DFT results

r²SCAN-D4//ωB97X-D3(BJ) gives gaseous TiCp2 (name: bis(cyclopentadienyl)titanium) (remark: not checked against measurements) a vertical IE of 5.90 eV and an adiabatic ionization potential of 5.73 eV.
r²SCAN+rVV10 predicts that tetragonal (P42/nmc) Hf0.5Zr0.5O2 with Ca on 6.25% of the cation sites and compensating vacancies on 3.12% of the O sites (clamped to the polar phase's (001) plane at -2% biaxial strain, in its own lowest orientation, one quasi-random Hf15Zr15Ca2O62 cell) (remark: the tetragonal cell is distorted, and is tetragonal only on average) has an average transverse effective charge Z*T of Ca of 2.54 e, an average transverse effective charge Z*T of Hf of 5.20 e, an average transverse effective charge Z*T of Zr of 5.34 e and an average transverse effective charge Z*T of O of -2.63 e.
PBEsol ΔSCF on r²SCAN+rVV10 geometries gives an S atom (in CH3S; bonded to C, and to 3 Ru of the surface) of reacted MeSH (split into CH3S (on Ru) and H (on Ru)) on uncovered (0001) face of ruthenium (surface coverage 0.99 nm⁻²) (remark: its lab check passed, but had no case like this; other products may be lower) a S 2p3/2 core-level binding energy (CLBE, Fermi-level reference, aligned to one measured peak) of 163.00 eV.
r²SCAN+rVV10 on rev-vdW-DF2 geometries gives an ordered monolayer of the thiol C18H38S (R-SH → RS* + H*, R = octadecyl, H* on a surface anion) on bare monoclinic HfO2(-111) (2.29 molecules per nm², 1 per cell) (remark: not checked against measurements) a reaction energy per molecule relative to the uncoated surface and gas-phase molecules (negative = favorable) of -3.26 eV.
binary-encounter-Bethe (BEB) theory on Hartree-Fock orbitals with an ωB97M-V threshold gives gaseous IrMe(CO)4 (name: tetracarbonyl(methyl)iridium) (remark: not checked against measurements; Hartree-Fock's electronic state may differ from DFT's) a peak electron-impact TICS of 18.3 Å² and a position of the maximum in the electron ionisation cross-section of 88 eV.
rev-vdW-DF2 gives SiI3(ads) → SiI2(ads) + I(ads) on the Mo(110) surface (remark: this method missed its lab check; a reactant or product has no intact minimum; further bonds break past the saddle) an activation energy from the adsorbed reactant of 0.01 eV.
hybrid DFT (HSE06) predicts that thulium-doped Hf0.5Zr0.5O2 in the polar Pca2_1 phase, Tm on 18.8% of cation sites with compensating V_O on 4.69% of O sites (cell and ions relaxed to zero stress, single Hf13Zr13Tm6O61 SQS cell) (remark: not checked against measurements; the polar phase is strongly distorted) has a bulk modulus K (VRH) of 206 GPa and an arithmetic mean of the Voigt and Reuss shear moduli of 89 GPa.
HSE06 ΔSCF on r²SCAN geometries gives Os on Al's site in wurtzite AlN (space group P63mc) (charge +1, atom: Al with 4 N at 1.88 to 1.99 Å, 4.7 Å from the defect) (remark: such values missed their lab check, which had only other elements) an Al 2p binding energy shift with respect to the pristine bulk of 0.69 eV.
transition-state theory on RPBE with PBEsol's prefactor gives a single O adatom on Pd(111) (remark: the same calculation in r2SCAN+rVV10 missed its lab check on barriers; the slab's magnetism may be an artefact) an adatom hop rate per path along the easy diffusion direction at 25 °C of 58000 s⁻¹, an adatom hop rate per path along the easy diffusion direction at 100 °C of 2.6e+06 s⁻¹, an adatom hop rate per path along the easy diffusion direction at 250 °C of 1.9e+08 s⁻¹ and an adatom hop rate per path along the easy diffusion direction at 400 °C of 2.1e+09 s⁻¹.
r²SCAN+rVV10 predicts that tetragonal (P42/nmc) HfO2 with Cr on 18.8% of the cation sites and compensating vacancies on 4.69% of the O sites (stress-free, one quasi-random Hf26Cr6O61 cell) (remark: the tetragonal cell is distorted, and is tetragonal only on average) has a mean Bader charge on Cr atoms of 1.87 e, a mean Bader charge on Hf atoms of 2.72 e and a mean Bader charge on O atoms of -1.34 e.
r²SCAN ΔSCF on r²SCAN+rVV10 geometries gives an Ir atom (bonded to H and 9 C) of intact adsorbed (1,3-cyclohexadiene)(methylcyclopentadienyl)iridium on Ir(111), with a quarter layer of O in fcc hollows (2×2) (coverage 0.98 per nm²) (remark: not checked against measurements; less sure for a transition metal in a compound) a core-level Ir 4f7/2 binding-energy shift (relative to Ir bonded to 9 C in gaseous Ir(MeCp)(chd), after adding the adsorbate-free surface's work function) of 0.95 eV, an initial-state part of the Ir 4f7/2 shift (relative to Ir bonded to 9 C in gaseous Ir(MeCp)(chd), after adding the adsorbate-free surface's work function) of 2.61 eV and a final-state (screening) part of the Ir 4f7/2 shift (relative to Ir bonded to 9 C in gaseous Ir(MeCp)(chd), after adding the adsorbate-free surface's work function) of -1.66 eV.
r²SCAN+rVV10 gives a short-circuited capacitor of tetragonal P4mm KNbO3(001) with Co-terminated CoAl(001) electrodes (17 cation layers, NbO2-terminated, CsCl-type CoAl strained to match the film, abrupt interfaces, single domain, layers numbered from the interface the polarization points away from) (remark: not checked against measurements) an electronic density of states D(EF) in cation layer 1 of 0.14 per eV per cation, an electronic density of states D(EF) in cation layer 2 of 0.0038 per eV per cation, an electronic density of states D(EF) in cation layer 3 of 0.013 per eV per cation, an electronic density of states D(EF) in cation layer 4 of 0.00024 per eV per cation, an electronic density of states D(EF) in cation layer 5 of 0.0014 per eV per cation and an electronic density of states D(EF) in cation layer 6 of 1.9e-05 per eV per cation.
DFT (r2SCAN) predicts that a Ga atom (bonded to 5 O; 3.44 Å from the defect) at an O vacancy (charge +2; the missing O was bonded to 1 In and 2 Ga; nearest metals Ga at 2.1 Å, In at 2.3 Å, Ga at 2.8 Å, In at 3.4 Å and Ga at 3.4 Å) in amorphous oxide of In and Ga in the atomic ratio 3:1 (remark: not checked against measurements; a learned potential made the glass; includes a lasting rearrangement of the glass; without the cell's charged background, about 0.2 eV higher per unit of positive charge; with the core hole its sign may differ) has a Ga 1s binding energy shift in the initial-state approximation, relative to the Ga mean in the pristine film of 0.01 eV and a defect-induced initial-state shift in the Ga 1s binding energy of the same atom of 0.22 eV.
transition-state theory on r²SCAN+rVV10 (no better than guessing on published processes) gives the initial uptake of HfCl4 after the inhibitor benzotriazole (100 Pa; a full layer wherever it stays) on clean W(110) vs. a-Si3N4, σ(NH2) = 4.3 nm⁻², σ(NH) = 4.3 nm⁻² (precursor supplied at 10 Pa) (remark: this method missed its lab check on sticking probabilities; first steps on ideal surfaces, not a film's selectivity; one patch of a glass that a learned potential made; the slab has a lower form; this approach missed its lab check on selectivity; uptake on Si3N4 is rough; uptake on W(110) may be too high) a log10 of the uptake rate ratio of W(110) to Si3N4 at 150 °C of 21.2 and a log10 of the uptake rate ratio of W(110) to Si3N4 at 250 °C of 18.0.
scalar-relativistic PBE0 gives an isolated Ag⁰–Bi⁰ atom pair (lowest electronic state found, head-on collision, vs. center-of-mass energy) (remark: not checked against measurements; lacks spin-orbit coupling, which matters here) a r_min(E = 1 eV) of 2.105 Å, a r_min(E = 3 eV) of 1.989 Å, a r_min(E = 10 eV) of 1.785 Å, a r_min(E = 30 eV) of 1.554 Å and a r_min(E = 100 eV) of 1.281 Å.
DFT (r2SCAN) gives an O atom (neighbours In at 2.10 Å (which has 4 O), In at 2.15 Å (5 O), In at 2.18 Å (5 O), Zn at 2.38 Å (5 O); 2.52 Å from the defect) at interstitial H (charge 0; as H on metal; nearest metals Zn at 1.8 Å, In at 2.1 Å, In at 2.7 Å, Ga at 3.2 Å and In at 3.5 Å) in amorphous InGaZnO4 (cooled at 270 K/ps) (remark: a learned potential made the glass; the structure isn't a minimum in HSE06; this form is never the stable one in HSE06) a s-orbital spin population in the atom's PAW sphere of 0.003 electrons and a p-orbital spin population in the atom's PAW sphere of 0.117 electrons.
harmonic transition-state theory on r²SCAN+rVV10//rev-vdW-DF2 gives F–H bond breaking in HF* to yield F* and H* on Si-terminated PtSi(011) (crystal axes b < a < c) (remark: the same calculation in rev-vdW-DF2 missed its lab check on barriers) a lg(k_fwd/s⁻¹) at 200 °C of 9.8, a lg(k_fwd/s⁻¹) at 300 °C of 10.0, a lg(k_fwd/s⁻¹) at 400 °C of 10.2, a common logarithm of the rate constant of the back reaction in s⁻¹ per site, at 300 °C and unit coverages of -11.3 and a log10 of the probability of reaction per surface impingement from the gas at 300 °C of -1.7.
DFT-PBEsol gives Cu at the coincidence-site-lattice interface Ru(0001)/bcc Ta(110) (0.76 nm² of interface per solute atom, supercell with 6:5 surface cells, rotation angle 19.5°, in-plane strains in Ta of 0.2% and -1.8%) (remark: the same calculation in r2SCAN missed its lab check; an idealized interface, with no sites tried inside the Ta; the conductor would break within itself first) a Rice-Wang change in cleavage work per impurity atom (negative when embrittling), impurity left on the Ru side of the cleaved interface of -0.43 eV.
optB88-vdW//rev-vdW-DF2 predicts that the reaction Si3H8* + Cl* → SiH3SiH2SiH2* + HCl* on Mo/Si-terminated tetragonal MoSi2(110) (remark: the same calculation in rev-vdW-DF2 missed its lab check; an adsorbate has partly split) has an Ea relative to separately adsorbed reactants of 1.15 eV.
r²SCAN+rVV10 predicts that the 180° domain wall on (10-10) in wurtzite Al0.500Ga0.500N (the zigzag inversion boundary IDB*, one random arrangement of 216 sites) (remark: not checked against measurements) has a wall energy of 307 mJ/m² and a mean energy barrier for one-step propagation of a planar domain wall of 554 mJ/m².
LAK on r²SCAN geometries predicts that an In atom (bonded to 6 O at 2.12 to 2.25 Å) in non-crystalline In–Ga–Zn oxide with [In]:[Ga]:[Zn] = 1:3:2 (melt-quench model no. 3, without defects) (remark: such values missed their lab check, which had only other elements; a learned potential made the glass) has a ¹¹⁵In C_Q of 111 MHz.
ωB97M-V/SMD//B3LYP-D4 with 12 explicit outer waters plus a DLPNO-CCSD(T) correction found without them predicts that the solution-phase exchange [Si(H2SiO4)(OH)3]⁻ + H4SiO4 ⇄ [Si(H2SiO4)(H3SiO4)(OH)2]⁻ + H2O (solvent: water) (ligand, in any protonation state: silicate) (remark: not checked against measurements, and ωB97M-V/SMD's mean absolute error on binding constants is 1.8 log units) has a decadic logarithm of Keq at 25 °C of 4.1.
r²SCAN+rVV10 predicts that an isolated MgO(210) slab of 16 cation planes built from the B1 (Fm-3m) phase (clean slab) (remark: not checked against measurements) has a d_7,8 (cation layers numbered from the surface, mean of both surfaces) of 0.938 Å and a d_8,9 (cation layers numbered from the surface, mean of both surfaces) of 0.931 Å.
transition-state theory on optB88-vdW//r²SCAN+rVV10 gives tetrakis(dimethylamido)hafnium adsorbed on a full inhibitor layer of bis(dimethylamino)dimethylsilane (bound by SiMe2(NMe2)2 + 2 H* → SiC4H13N* + C2H7N; 2.0 per nm²), less one molecule per cell, on amorphous WO3 with 4.1 OH per nm² (a model of tungsten's native oxide) (1.46 nm² cell) (remark: not checked against measurements; one patch of a glass that a learned potential made; with estimated vibrations) an activation energy of non-dissociative desorption at 250 °C (Arrhenius) of 1.09 eV, a log10 of the molecular desorption rate constant in s⁻¹ at 150 °C of 6.0, a log10 of the molecular desorption rate constant in s⁻¹ at 250 °C of 8.6 and a log10 of the molecular desorption rate constant in s⁻¹ at 350 °C of 10.2.
scalar-relativistic MP2 predicts that an isolated F⁰–Ni⁰ atom pair (energies in the center-of-mass system, classical scattering by the repulsive branch of the lowest state identified) (remark: not checked against measurements) has a transport cross section at 100 eV of 2.24 Å², a transport cross section at 300 eV of 1.29 Å², a transport cross section at 1000 eV of 0.632 Å² and a transport cross section at 3000 eV of 0.290 Å².
PBE0-D3(BJ)//ωB97X-D3(BJ) predicts that the gas-phase dissociative ionization e⁻ + Mo(MeCp) → Mo⁺ + MeCp + 2 e⁻ (remark: not checked against measurements) has a thermodynamic energy threshold E_thr at 0 K of 9.27 eV.
DFT-PBEsol gives the point defect Ta_i in wurtzite GaN (in the energetically most favorable arrangement on its migration route) (remark: a rival form or path lies close; the supercell may bias an open shell's anisotropy; not checked against measurements) a lowest principal value of the elastic dipole tensor for q = +2, EF = E_VBM (positive = expansive) of 21.2 eV, a second-largest principal value of the elastic dipole tensor Pij at q = +2 with the Fermi level at the valence band edge (positive sign for expansion) of 28.3 eV and a maximum principal elastic dipole, charge +2, EF − E_VBM = 0 (positive for expansion) of 30.8 eV.
harmonic transition-state theory on RPBE//rev-vdW-DF2 gives the surface reaction Rh(CH2CHCH2)3(ads) + O(ads) → Rh(CH2CHCH2)2(ads) + CH2CHCH2O(ads) on Rh(111) bearing 5.1 preadsorbed O per nm² (in-plane cell area 1.57 nm²) (remark: the barrier may be too high, as the path starts above the reactants' lowest state; the barrier may be too low, as DFT didn't follow the whole path; DFT didn't follow the whole path; may be too fast, as any rise to the separated fragments isn't counted) a log10 of the forward rate constant in s⁻¹ at 200 °C, per site at unit coverages of -8.2, a log10 of the forward rate constant in s⁻¹ at 300 °C, per site at unit coverages of -4.6 and a log10 of the forward rate constant in s⁻¹ at 400 °C, per site at unit coverages of -2.0.
r²SCAN ΔSCF on r²SCAN+rVV10 geometries gives a C atom (in C7H9O2Si; bonded to 2 C and Si) of the adsorbed product of the step O-SiPh(OMe)2* + H2O → O-SiPh(OH)(OMe)* + MeOH (earlier: SiPh(OMe)3 binds at O-H and loses OMe as MeOH) on SiO2(101) (α-cristobalite, single SiOH: 4.9 nm⁻²) (surface coverage 0.61 nm⁻²) (remark: not checked against measurements; the product may have lower forms) a core-level C 1s binding-energy shift (relative to C bonded to 2 C and Si in gaseous SiPh(OMe)3) of 0.12 eV, an initial-state part of the C 1s shift (relative to C bonded to 2 C and Si in gaseous SiPh(OMe)3) of 0.61 eV and a final-state (screening) part of the C 1s shift (relative to C bonded to 2 C and Si in gaseous SiPh(OMe)3) of -0.49 eV.
scalar-relativistic r²SCAN predicts that an isolated pair of neutral Mn and Re atoms (lowest electronic state found, spin-unrestricted) has a ⟨S**2⟩ at r = 2.2 Å of 5.28.
PBEsol + Boltzmann transport with a constant relaxation time gives Na2AuSn3 (space group P63/mmc) (r2SCAN-optimized geometry) (remark: the same calculation in r2SCAN missed its lab check on Hall coefficients for a constant mean free path; the mean Hall coefficient's sign depends on the scattering that is assumed) a 295 K ordinary Hall coeff. (low field, B along a, − for electrons, + for holes) of -14.0 ×10⁻¹⁰ m³/C, a normal Hall coefficient at 295 K in a weak magnetic field parallel to c (negative for n-type conduction) of 9.12 ×10⁻¹⁰ m³/C and an ordinary ⟨RH⟩ (295 K, B → 0, orientation average) of -6.29 ×10⁻¹⁰ m³/C.
DD-PBE0 on r²SCAN geometries gives an additional lithium atom in the amorphous Sc2O3 matrix (charge state +1, EF at midgap, averaged over the lowest-energy site of each cell) (remark: not checked against measurements; a learned potential made the glass) an insertion energy relative to an isolated Li atom of -3.56 eV.